First-principles data

HSE06 gives tetragonal ordered ZnSe$_{0.4}$Te$_{0.6}$ in I$\bar{4}$m2 ([001] axis strained uniaxially by +3%) a calculated energy gap of 1.75 eV.
SevenNet-l3i5 (machine-learned potential) gives rhombohedral C$_5$Hf$_8$ in R$\bar{3}$m a volume of 15.5 Å3/atom.
GGA-PBEsol gives tetragonal perovskite O$_3$SrZr ([001] axis strained uniaxially by -1.6%) a calculated energy gap of 3.60 eV.
MACE-MPA-0 (machine-learned potential) predicts that Ca3BaO in Pm-3m has a formation energy of -0.85 eV per atom.
GGA-PBEsol gives Sn3Ge4Si3 in R3m a formation energy of 0.10 eV per atom.
LDA gives NaCl-type LaTe (remark: without LO-TO splitting) a maximum zone-center phonon frequency (no LO-TO splitting) of 159 cm⁻¹.
r²SCAN gives a 2D sheet of Re₂SSe₃ (constrained to the W₂SSe₃ lattice) a calculated energy gap of 0.00 eV.
WC gives GeHg2SnO5 in P3m1 (at 1.5 GPa) an electronic DOS in a window of about ±0.2 eV centered on the Fermi energy of 0.155 states/eV per atom.
GLLB-SC predicts that tetragonal ordered CdSe$_{0.5}$Te$_{0.5}$ in P$\bar{4}$m2 has a calculated energy gap of 1.05 eV.
r²SCAN gives monoclinic GeSi$_2$ in C2/m a calculated energy gap of 0.60 eV.
GGA-PBE predicts that monoclinic O$_7$P$_2$Pb$_2$ in P2$_1$/c (+4.5% (001) biaxial strain, out-of-plane dimension fixed) has an average electron effective mass of 1.01 m_0.
MS2 predicts that monoclinic Br$_2$MnP$_2$V in Pm has an electronic DOS in a window of about ±0.2 eV centered on the Fermi energy of 0.392 states/eV per atom, a spin polarisation of the electronic states near the Fermi level of -49.03 % and a largest local spin magnetic moment μ$_{spin}$ of 2.007 Bohr magnetons.
LDA gives CuSiO3 in Pmn21 (at 2 GPa) an electronic DOS in a window of about ±0.2 eV centered on the Fermi energy of 0.331 states/eV per atom.
PET-MAD-S 1.6 (machine-learned potential) gives hexagonal ordered Li$_3$P$_{0.5}$As$_{0.5}$ in P$\bar{6}$m2 a volume of 15.3 Å3/atom.
rev-vdW-DF2 predicts that monoclinic FeNbO$_2$Se$_2$ in P2/m (collinear AFM, moments changing sign from one (010) plane to the next) has a calculated density of 5.663 g/cm³ and an average nearest-neighbor distance ⟨d$_{NN}$⟩ of 2.162 Å.
PBE+U predicts that Na3Gd3IrAs4 in P63mc has a volume of 24.0 Å3/atom.
HSE06@PBE predicts that PbFCl-type OSZr (+1.5% (001) biaxial strain, out-of-plane dimension fixed) has a calculated energy gap of 2.02 eV.
PET-MAD-S 1.6 (machine-learned potential) gives cubic NbTi$_7$ in Im$\bar{3}$m a lowest Γ-point phonon frequency excluding acoustic modes (imaginary reported as negative) of -138.7 cm⁻¹.
GGA-PBE predicts that cubic Cd$_2$LiRu in Fm$\bar{3}$m (remark: without LO-TO splitting) has a maximum zone-center phonon frequency (no LO-TO splitting) of 317 cm⁻¹.
GGA-PBE predicts that Co2NiPtGe2Si2 in P4mm has a largest local spin magnetic moment μ$_{spin}$ of 0.000 Bohr magnetons.
GGA-PBE gives Al5Co3Ni2 in Cmmm an electronic density of states at the Fermi level N(E$_F$) of 0.572 states/eV per atom.
GGA-PBEsol gives Li2BiNbSe6 in P4/m (at 2 GPa) a relative change in volume ΔV/V$_0$ of -3.258 %.
GGA-PBEsol predicts that tetragonal Cu$_2$La$_2$O$_6$Sr in I4/mmm ([100] axis strained uniaxially by -1%) has an electronic DOS in a window of about ±0.4 eV centered on the Fermi energy of 0.165 states/eV per atom, a ΔE vs. the undeformed cell of 0.987 meV/atom and an axial stress under uniaxial loading (tensile positive) of -2.292 GPa.
GW (G0W0 from LDA) predicts that B1 FRb has a calculated direct gap E$_g$,dir of 9.027 eV. In experiments on it, the band gap is 10.4 eV.